With r²SCAN+D3(BJ), we obtain for a 2D slab of In2Sb2S3Te3 in Pm (layer number N = 1) an E_form of -0.3 eV per atom.
Calculations on the (110) surface of Ti3PN in Cmcm (9.1 Å film) with hybrid DFT (HSE06) yield a computed energy band gap of 0.0 eV.
Calculations on Cd3Se2Te in Imm2 with DFT (r2SCAN) yield an E_form of -0.7 eV per atom.
Calculations on a 2D slab of tin platinum sulfide (Sn2PtS6) in C2/m (2L) with HSE12 yield a computed minimum vertical band gap of 2.992 eV and a harmonic mean of the directional hole effective masses of 0.541 mₑ.